Q: What does DFT-r2SCAN give for an O atom (bonded to 1 Ga and 3 Zn; 3.86 Å from the defect) at interstitial H (charge -1; as a hydroxyl; nearest metals Zn at 2.3 Å, Zn at 2.3 Å, Zn at 2.4 Å, Zn at 2.4 Å and Zn at 2.5 Å) in amorphous Ga-Zn oxide (Ga:Zn = 1:5) (remark: not checked against measurements; a learned potential made the glass; it may ionize in a larger cell; metals trap two of the electrons, and in HSE06 such forms are almost never as stable as charge +1; includes a lasting rearrangement of the glass; without the cell's charged background, about 0.2 eV higher per unit of positive charge; with the core hole its sign may differ)?
A: The initial-state O 1s core-level binding energy shift relative to the O average in the defect-free film is -0.26 eV and the O 1s binding energy shift without final-state effects, relative to the same atom in the absence of the defect is -0.23 eV.

Task: estimate the DFT-r2SCAN result for an O atom (bonded to 1 In, 1 Ga and 1 Zn; to 2 In, 1 Ga and 1 Zn without the defect; 2.43 Å from the defect) at an O vacancy with one H 3.1 Å away (charge -1; as H on metal; the missing O was bonded to 1 In, 1 Ga and 2 Zn; the metals nearest to the vacant site are In at 1.7 Å, In at 2.1 Å, Zn at 2.2 Å, Ga at 2.7 Å and Zn at 3.2 Å) in amorphous 1:1:2 indium-gallium-zinc oxide (remark: not checked against measurements; a learned potential made the glass; metals trap two of the electrons, and in HSE06 such forms are almost never as stable as charge +1; includes a lasting rearrangement of the glass; without the cell's charged background, about 0.2 eV higher per unit of positive charge; with the core hole its sign may differ).
Answer: initial-state O 1s core-level binding energy shift relative to the O average in the defect-free film -0.15 eV and O 1s binding energy shift without final-state effects, relative to the same atom in the absence of the defect 0.44 eV

Task: estimate the DFT-r2SCAN result for an O atom (bonded to 2 In and 1 Ga; 3.02 Å from the defect) at an O vacancy (charge +2; the missing O was bonded to 2 In and 1 Ga; nearest metals In at 2.1 Å, Ga at 2.2 Å, In at 2.5 Å, In at 2.9 Å and In at 3.1 Å) in amorphous In-Ga oxide (In:Ga = 1:2) (remark: not checked against measurements; a learned potential made the glass; includes a lasting rearrangement of the glass; without the cell's charged background, about 0.2 eV higher per unit of positive charge; with the core hole its sign may differ).
Answer: initial-state O 1s core-level binding energy shift relative to the O average in the defect-free film 0.12 eV and O 1s binding energy shift without final-state effects, relative to the same atom in the absence of the defect 0.33 eV

Q: What does DFT-r2SCAN give for an O atom (bonded to 2 In and 2 Zn; 3.94 Å from the defect) at interstitial H (charge +1; as a hydroxyl; nearest metals Zn at 2.3 Å, Zn at 2.4 Å, In at 2.5 Å, In at 2.7 Å and Zn at 2.9 Å) in a-In-Zn-O (cation ratio In:Zn = 1:5) (remark: not checked against measurements; a learned potential made the glass; without the cell's charged background, about 0.2 eV higher per unit of positive charge; with the core hole its sign may differ)?
A: The initial-state O 1s core-level binding energy shift relative to the O average in the defect-free film is 0.65 eV and the O 1s binding energy shift without final-state effects, relative to the same atom in the absence of the defect is -0.01 eV.

Task: estimate the DFT-r2SCAN result for an O atom (bonded to 2 Ga and 1 Zn; 3.31 Å from the defect) at an O vacancy (charge 0; the missing O was bonded to 3 Ga; nearest metals Ga at 1.5 Å, Ga at 1.5 Å, Ga at 2.4 Å, Ga at 2.9 Å and Ga at 3.3 Å) in a-Ga-Zn-O (cation ratio Ga:Zn = 5:1) (remark: not checked against measurements; a learned potential made the glass; with the core hole its sign may differ).
Answer: initial-state O 1s core-level binding energy shift relative to the O average in the defect-free film -0.50 eV and O 1s binding energy shift without final-state effects, relative to the same atom in the absence of the defect 0.05 eV

Task: estimate the DFT-r2SCAN result for an O atom (bonded to 1 Ga and 2 Zn; 3.52 Å from the defect) at interstitial H (charge +1; as a hydroxyl; nearest metals Ga at 2.4 Å, Zn at 2.7 Å, Ga at 2.8 Å, Zn at 2.8 Å and Ga at 3.4 Å) in amorphous Ga-Zn oxide (Ga:Zn = 1:1) (remark: not checked against measurements; a learned potential made the glass; without the cell's charged background, about 0.2 eV higher per unit of positive charge; with the core hole its sign may differ).
Answer: initial-state O 1s core-level binding energy shift relative to the O average in the defect-free film -0.46 eV and O 1s binding energy shift without final-state effects, relative to the same atom in the absence of the defect 0.07 eV

Q: What does DFT-r2SCAN give for an O atom (bonded to 2 In and 1 Ga; 3.27 Å from the defect) at an O vacancy (charge +2; the missing O was bonded to 3 In; nearest metals In at 2.7 Å, In at 2.7 Å, Ga at 2.8 Å, In at 2.9 Å and In at 3.2 Å) in a-In-Ga-O (cation ratio In:Ga = 1:1) (remark: not checked against measurements; a learned potential made the glass; without the cell's charged background, about 0.2 eV higher per unit of positive charge; with the core hole its sign may differ)?
A: The initial-state O 1s core-level binding energy shift relative to the O average in the defect-free film is -0.30 eV and the O 1s binding energy shift without final-state effects, relative to the same atom in the absence of the defect is 0.16 eV.

Task: estimate the DFT-r2SCAN result for an O atom (bonded to 1 In and 2 Ga; 3.38 Å from the defect) at interstitial H (charge -1; as H on metal; nearest metals In at 1.7 Å, Zn at 2.7 Å, Zn at 2.9 Å, Ga at 3.3 Å and Ga at 3.8 Å) in amorphous 2:3:1 indium-gallium-zinc oxide (remark: not checked against measurements; a learned potential made the glass; usually not the lowest form at this charge; includes a lasting rearrangement of the glass; without the cell's charged background, about 0.2 eV higher per unit of positive charge; with the core hole its sign may differ).
Answer: initial-state O 1s core-level binding energy shift relative to the O average in the defect-free film 0.45 eV and O 1s binding energy shift without final-state effects, relative to the same atom in the absence of the defect -0.01 eV

Task: estimate the DFT-r2SCAN result for an O atom (bonded to 2 In and 1 Zn; 3.06 Å from the defect) at an O vacancy holding two H (charge +2; as one H on metal and a hydroxyl; the missing O was bonded to 2 In and 1 Ga; nearest metals Ga at 1.8 Å, In at 2.3 Å, In at 2.4 Å, Zn at 3.4 Å and Zn at 3.7 Å) in amorphous 5:1:6 indium-gallium-zinc oxide (remark: not checked against measurements; a learned potential made the glass; without the cell's charged background, about 0.2 eV higher per unit of positive charge; with the core hole its sign may differ).
Answer: initial-state O 1s core-level binding energy shift relative to the O average in the defect-free film 0.53 eV and O 1s binding energy shift without final-state effects, relative to the same atom in the absence of the defect 0.11 eV

Task: estimate the DFT-r2SCAN result for an O atom (bonded to 1 In, 1 Ga and 1 Zn; 3.24 Å from the defect) at an O vacancy with one H 2.5 Å away (charge -1; as H on metal; the missing O was bonded to 1 Ga and 2 Zn; the metals nearest to the vacant site are Zn at 1.3 Å, Ga at 1.7 Å, Ga at 2.8 Å, Zn at 2.9 Å and Zn at 3.4 Å) in amorphous In-Ga-Zn oxide (In:Ga:Zn = 1:3:6) (remark: not checked against measurements; a learned potential made the glass; metals trap two of the electrons, and in HSE06 such forms are almost never as stable as charge +1; without the cell's charged background, about 0.2 eV higher per unit of positive charge; with the core hole its sign may differ).
Answer: initial-state O 1s core-level binding energy shift relative to the O average in the defect-free film 0.00 eV and O 1s binding energy shift without final-state effects, relative to the same atom in the absence of the defect -0.25 eV

Task: estimate the DFT-r2SCAN result for an O atom (bonded to 1 In and 2 Ga; 3.76 Å from the defect) at interstitial H (charge +1; as a hydroxyl; nearest metals Ga at 2.5 Å, In at 2.7 Å, In at 3.0 Å, Zn at 3.0 Å and Ga at 3.1 Å) in amorphous In-Ga-Zn oxide (In:Ga:Zn = 1:2:1) (remark: not checked against measurements; a learned potential made the glass; without the cell's charged background, about 0.2 eV higher per unit of positive charge; with the core hole its sign may differ).
Answer: initial-state O 1s core-level binding energy shift relative to the O average in the defect-free film 0.16 eV and O 1s binding energy shift without final-state effects, relative to the same atom in the absence of the defect 0.20 eV

Task: estimate the DFT-r2SCAN result for an O atom (bonded to 3 Ga and 1 Zn; 2.97 Å from the defect) at an O vacancy holding one H (charge -1; as H on metal; the missing O was bonded to 1 In, 2 Ga and 1 Zn; nearest metals Zn at 2.1 Å, In at 2.2 Å, Ga at 2.2 Å, Ga at 2.8 Å and Zn at 3.1 Å) in amorphous 1:4:1 indium-gallium-zinc oxide (remark: not checked against measurements; a learned potential made the glass; it may ionize in a larger cell; metals trap two of the electrons, and in HSE06 such forms are almost never as stable as charge +1; without the cell's charged background, about 0.2 eV higher per unit of positive charge; with the core hole its sign may differ).
Answer: initial-state O 1s core-level binding energy shift relative to the O average in the defect-free film 0.37 eV and O 1s binding energy shift without final-state effects, relative to the same atom in the absence of the defect 0.26 eV

Q: What does DFT-r2SCAN give for an O atom (bonded to 1 In, 1 Ga and 1 Zn; 3.22 Å from the defect) at interstitial H (charge -1; as H on metal; nearest metals Zn at 1.8 Å, In at 2.0 Å, Zn at 2.0 Å, Ga at 3.1 Å and Zn at 3.6 Å) in amorphous 1:3:2 indium-gallium-zinc oxide (remark: not checked against measurements; a learned potential made the glass; usually not the lowest form at this charge; includes a lasting rearrangement of the glass; without the cell's charged background, about 0.2 eV higher per unit of positive charge; with the core hole its sign may differ)?
A: The initial-state O 1s core-level binding energy shift relative to the O average in the defect-free film is -0.17 eV and the O 1s binding energy shift without final-state effects, relative to the same atom in the absence of the defect is -0.03 eV.

Q: What does DFT-r2SCAN give for an O atom (bonded to 3 Ga and 1 Zn; 2.44 Å from the defect) at an O vacancy holding one H (charge -1; as H on metal; the missing O was bonded to 3 Ga; nearest metals Ga at 1.7 Å, Ga at 1.8 Å, Ga at 2.2 Å, Zn at 2.9 Å and Ga at 3.1 Å) in a-Ga-Zn-O (cation ratio Ga:Zn = 2:1) (remark: not checked against measurements; a learned potential made the glass; metals trap two of the electrons; without the cell's charged background, about 0.2 eV higher per unit of positive charge; with the core hole its sign may differ)?
A: The initial-state O 1s core-level binding energy shift relative to the O average in the defect-free film is -0.39 eV and the O 1s binding energy shift without final-state effects, relative to the same atom in the absence of the defect is -0.30 eV.

Task: estimate the DFT-r2SCAN result for an O atom (bonded to 3 Ga; to 4 Ga without the defect; 2.42 Å from the defect) at an O vacancy (charge +2; the missing O was bonded to 3 Ga; nearest metals Ga at 1.9 Å, Ga at 1.9 Å, Ga at 2.0 Å, Ga at 3.1 Å and Ga at 3.2 Å) in Ga2O3 in the amorphous state (remark: not checked against measurements; a learned potential made the glass; without the cell's charged background, about 0.2 eV higher per unit of positive charge; with the core hole its sign may differ).
Answer: initial-state O 1s core-level binding energy shift relative to the O average in the defect-free film 0.33 eV and O 1s binding energy shift without final-state effects, relative to the same atom in the absence of the defect 0.14 eV

Task: estimate the DFT-r2SCAN result for an O atom (bonded to 2 In, 1 Ga and 1 Zn; 3.97 Å from the defect) at an O vacancy holding one H (charge +1; as H on metal; the missing O was bonded to 2 In and 1 Ga; nearest metals In at 1.9 Å, In at 2.1 Å, Ga at 2.7 Å, Ga at 3.1 Å and Ga at 3.4 Å) in amorphous 3:2:1 indium-gallium-zinc oxide (remark: not checked against measurements; a learned potential made the glass; without the cell's charged background, about 0.2 eV higher per unit of positive charge; with the core hole its sign may differ).
Answer: initial-state O 1s core-level binding energy shift relative to the O average in the defect-free film 0.32 eV and O 1s binding energy shift without final-state effects, relative to the same atom in the absence of the defect -0.01 eV

Q: What does DFT-r2SCAN give for an O atom (bonded to 3 Ga; 2.84 Å from the defect) at an O vacancy (charge +2; the missing O was bonded to 3 Ga; nearest metals Ga at 2.1 Å, Ga at 2.4 Å, Ga at 3.0 Å, Ga at 3.1 Å and Ga at 3.6 Å) in a-In-Ga-O (cation ratio In:Ga = 1:5) (remark: not checked against measurements; a learned potential made the glass; includes a lasting rearrangement of the glass; without the cell's charged background, about 0.2 eV higher per unit of positive charge; with the core hole its sign may differ)?
A: The initial-state O 1s core-level binding energy shift relative to the O average in the defect-free film is 0.36 eV and the O 1s binding energy shift without final-state effects, relative to the same atom in the absence of the defect is 0.03 eV.

Q: What does DFT-r2SCAN give for an O atom (of a hydroxyl; neighbours Zn at 2.00 Å (which has 4 O), Zn at 2.04 Å (4 O), In at 2.46 Å (6 O); H at 0.995 Å; 1.0 Å from the defect) at interstitial H (charge +1; as a hydroxyl; nearest metals Zn at 2.5 Å, Zn at 2.5 Å, Zn at 2.6 Å, In at 2.7 Å and In at 3.2 Å) in amorphous 2:1:3 indium-gallium-zinc oxide (remark: not checked against measurements; a learned potential made the glass; includes a lasting rearrangement of the glass; without the cell's charged background, about 0.2 eV higher per unit of positive charge; with the core hole its sign may differ)?
A: The initial-state O 1s core-level binding energy shift relative to the O average in the defect-free film is 1.13 eV and the O 1s binding energy shift without final-state effects, relative to the same atom in the absence of the defect is 1.28 eV.

Q: What does DFT-r2SCAN give for an O atom (bonded to 1 In, 1 Ga and 2 Zn; 2.81 Å from the defect) at an O vacancy holding one H (charge -1; as H on metal; the missing O was bonded to 2 In and 1 Zn; nearest metals In at 1.8 Å, In at 1.9 Å, Zn at 2.2 Å, Ga at 3.3 Å and Zn at 3.5 Å) in amorphous InGaZnO4 quenched at 3 K/ps (remark: not checked against measurements; a learned potential made the glass; it may ionize in a larger cell; metals trap two of the electrons, and in HSE06 such forms are almost never as stable as charge +1; without the cell's charged background, about 0.2 eV higher per unit of positive charge; with the core hole its sign may differ)?
A: The initial-state O 1s core-level binding energy shift relative to the O average in the defect-free film is 0.32 eV and the O 1s binding energy shift without final-state effects, relative to the same atom in the absence of the defect is -0.06 eV.

Task: estimate the DFT-r2SCAN result for an O atom (bonded to 1 Ga and 2 Zn; 3.36 Å from the defect) at interstitial H (charge -1; as a hydroxyl; nearest metals Zn at 2.4 Å, Zn at 2.4 Å, Zn at 2.4 Å, Zn at 2.7 Å and Ga at 2.9 Å) in a-Ga-Zn-O (cation ratio Ga:Zn = 1:2) (remark: not checked against measurements; a learned potential made the glass; it may ionize in a larger cell; metals trap two of the electrons, and in HSE06 such forms are almost never as stable as charge +1; includes a lasting rearrangement of the glass; without the cell's charged background, about 0.2 eV higher per unit of positive charge; with the core hole its sign may differ).
Answer: initial-state O 1s core-level binding energy shift relative to the O average in the defect-free film -0.22 eV and O 1s binding energy shift without final-state effects, relative to the same atom in the absence of the defect 0.10 eV

Task: estimate the DFT-r2SCAN result for an O atom (bonded to 2 In and 1 Zn; 2.75 Å from the defect) at interstitial H (charge -1; as H on metal; nearest metals Zn at 1.6 Å, In at 1.9 Å, Zn at 2.7 Å, Zn at 3.0 Å and Zn at 3.1 Å) in a-In-Zn-O (cation ratio In:Zn = 1:3) (remark: not checked against measurements; a learned potential made the glass; usually not the lowest form at this charge; without the cell's charged background, about 0.2 eV higher per unit of positive charge; with the core hole its sign may differ).
Answer: initial-state O 1s core-level binding energy shift relative to the O average in the defect-free film -0.22 eV and O 1s binding energy shift without final-state effects, relative to the same atom in the absence of the defect 0.06 eV

Task: estimate the DFT-r2SCAN result for an O atom (bonded to 4 In; 3.11 Å from the defect) at an O vacancy with one H 2.8 Å away (charge -1; as H on metal; the missing O was bonded to 2 In, 1 Ga and 1 Zn; the metals nearest to the vacant site are In at 1.5 Å, In at 2.1 Å, Zn at 2.2 Å, Ga at 2.2 Å and Ga at 3.4 Å) in amorphous In-Ga-Zn oxide (In:Ga:Zn = 3:1:2) (remark: not checked against measurements; a learned potential made the glass; metals trap two of the electrons, and in HSE06 such forms are almost never as stable as charge +1; without the cell's charged background, about 0.2 eV higher per unit of positive charge; with the core hole its sign may differ).
Answer: initial-state O 1s core-level binding energy shift relative to the O average in the defect-free film 0.16 eV and O 1s binding energy shift without final-state effects, relative to the same atom in the absence of the defect -0.18 eV

Task: estimate the DFT-r2SCAN result for an O atom (bonded to 1 In and 3 Zn; 3.43 Å from the defect) at an O vacancy (charge 0; the missing O was bonded to 1 In and 2 Zn; nearest metals In at 1.2 Å, Zn at 1.8 Å, Zn at 1.8 Å, In at 3.4 Å and Zn at 3.5 Å) in amorphous In-Zn oxide (In:Zn = 1:1) (remark: not checked against measurements; a learned potential made the glass; with the core hole its sign may differ).
Answer: initial-state O 1s core-level binding energy shift relative to the O average in the defect-free film -0.15 eV and O 1s binding energy shift without final-state effects, relative to the same atom in the absence of the defect 0.21 eV

Task: estimate the DFT-r2SCAN result for an O atom (neighbours Zn at 1.88 Å (which has 4 O), Zn at 2.04 Å (4 O), In at 2.24 Å (6 O), In at 2.30 Å (5 O); 2.37 Å from the defect) at interstitial H (charge -1; as H on metal; nearest metals Zn at 1.6 Å, In at 1.8 Å, Zn at 2.4 Å, Zn at 2.9 Å and Zn at 3.1 Å) in amorphous In-Zn oxide (In:Zn = 1:2) (remark: not checked against measurements; a learned potential made the glass; usually not the lowest form at this charge; without the cell's charged background, about 0.2 eV higher per unit of positive charge; with the core hole its sign may differ).
Answer: initial-state O 1s core-level binding energy shift relative to the O average in the defect-free film -0.42 eV and O 1s binding energy shift without final-state effects, relative to the same atom in the absence of the defect -0.40 eV